Formula  Symmetry  Case  Theory  Remark  Result
baddeleyite-type hafnium oxide  -  Zr_Hf-Mg_Hf complex, charge 0, atom: Mg with 7 O at 2.03 to 2.33 Å, part of the defect  PBEsol ΔSCF on r2SCAN geometries  such values missed their lab check, which had only other elements; the frozen core may make Mg's shifts 10 to 20% too large  Mg 2p XPS chemical shift vs. Mg on the Hf site (q = -2) 0.57 eV
Ru(0001) (clean)  -  band of the symmetric C-H stretch of CH3 bonded to Si (one mode per cell) at the reacting site after the step SiMe3* → SiMe2* + Me* (earlier: SiMe3(NMe2) dissociates at its bond to NMe2), 1.0 nm² supercell  rev-vdW-DF2  such values missed their lab check in r2SCAN+rVV10; the product may have lower forms  harmonic frequency 2921 cm-1
beta-Ga2O3  C2/m  Fe on Ga's site next to Mg on Ga's site, charge 0, spin 2, on the Ga site with 6 O at a mean 2.00 Å and the Ga site with 6 O at a mean 2.00 Å, about C1 symmetry, nucleus: Ga with 4 O at 1.82 to 1.88 Å, 3.33 Å from the atom with the most spin  HSE  the isotropic part lacks core polarization  Fermi contact term for ⁶⁹Ga 10.2 MHz; axial hyperfine coupling constant b of ⁶⁹Ga (with A∥ = a + 2b) 1.00 MHz
Si(100)-(2×1), with one OH and one H on each dimer, and every OH on the same side of the row, after 3.4 exchanges per nm² of OH for Cl  -  one impact of a neutral 25 eV Ar atom, target at 0 K, bombarded at normal incidence, line of incidence 1.39 Å from Cl (1.9 Å above the surface) and 1.74 Å from Si (0.1 Å deep), depth zero at the highest host atom, negative on the vacuum side  r2SCAN molecular dynamics  one trajectory, not a mean  PE gain (t = 40.7 fs) 1.93 eV; PE gain (t = 89.3 fs) 11.59 eV; PE gain (t = 242.2 fs) 14.45 eV; PE gain (t = 384.9 fs) 10.04 eV; PE gain (t = 521.5 fs) 7.56 eV
InN (indium nitride)  P6_3mc  wurtzite phase, under uniaxial tensile stress in the [10-10] direction  r²SCAN  -  lowest phonon frequency at 16.2% tensile strain (small-supercell wavevectors, translational modes excluded, negative if imaginary) 2.06 THz
Nb(110) with 0.8 Br per nm² on its terrace  -  etch step *NbBr2 + *Br → NbBr3(g) (the Nb is an adatom, and takes Br from the terrace), 1.23 nm² cell  RPBE//r2SCAN+rVV10  not checked against measurements; a higher saddle may lie on the way  activation energy 0.47 eV; reverse activation energy from the adsorbed products 0.03 eV
HfZrO4  Pc  Ta on Hf's site next to interstitial O, polar orthorhombic phase, Hf and Zr in alternate (001) planes, charge -1, atom: Hf with 8 O at 2.05 to 2.36 Å, 4.2 Å from the defect  PBEsol ΔSCF on r2SCAN geometries  such values missed their lab check, which had only other elements; the frozen core may make Hf's shifts 10 to 20% too large  Hf 4f core-level shift relative to the perfect crystal -0.08 eV
clean Ge(001)-2×1  -  band of the antisymmetric Si-Cl stretch of Cl bonded to Si (mixed with the bend of GeH bonded to three Ge; 2 modes per cell) at the reacting site after the step SiH2Cl2(g) → SiHCl2* + H* (at the two atoms of one dimer (bare Ge and bare Ge)), 2.6 nm² cell  r2SCAN+rVV10  not checked against measurements; the product may have lower forms  IR intensity per cell with the field normal to the surface 0.0 km/mol
(CH3)2NNH2(ads) → CH3N(CH2)NH2(ads) + H(ads) on Rh(111) at a CH2CHCH2 precoverage of 3.0 nm⁻²  -  1.01 nm² surface supercell  r2SCAN+rVV10//rev-vdW-DF2  the same calculation in rev-vdW-DF2 missed its lab check on clean surfaces' barriers; the barrier may be too high, as the path starts above the reactants' lowest state; the layer rearranges into a higher form than its reference, and a lower one may exist; any barrier to entering the layer is left out; the slab's lower magnetic state isn't used  transition-state energy relative to the gas-phase reactant -0.21 eV
amorphous SiO2 with a surface OH density of 4.1 nm⁻²  -  reaction (O)2AlCl* + H2O → (O)2Al(OH)* + HCl (co-reactant's ligand exchange; following O-H* + AlCl3 → O-AlCl2* + HCl and then O-H* + O-AlCl2* → (O)2AlCl* + HCl; the grafted Al is bonded to two O and one OH of the surface), 1.45 nm² surface cell  r2SCAN+rVV10  not checked against measurements; one patch of a glass that a learned potential made  reaction energy after byproduct desorption, relative to the separated reactants 0.49 eV; net energy change from isolated reactants to isolated products at the most favorable site examined 0.22 eV; ΔE_rxn from separated reactants to products still adsorbed on the surface 0.26 eV; gaseous product desorption energy 0.23 eV
H-covered AlN(000-1)  -  reaction SiH2Cl2(g) + H* → SiH2Cl* + HCl(g) (exchange with a surface group; the molecule's Cl atom bonds to the surface group's H atom, and the rest of the molecule stays on the surface) at a surface N atom, three in four outer atoms covered by H, A = 1.00 nm²  RPBE//r2SCAN+rVV10  not checked against measurements; a higher saddle may lie on the way  ΔE‡ relative to the adsorbed reactants 3.05 eV; transition-state energy relative to the separated reactants 2.63 eV; reverse activation energy relative to the adsorbed products 1.89 eV
InAl7N8  Cm  Pd_In, chemically ordered alloy, μ − μ_element = -1.53 eV for Pd and 0 eV for In  r2SCAN with HSE06 band edges  the defect may not keep this charge in a larger cell; an unsure finite-size correction; not checked against measurements  defect formation energy at the valence band maximum (q = +3) 3.34 eV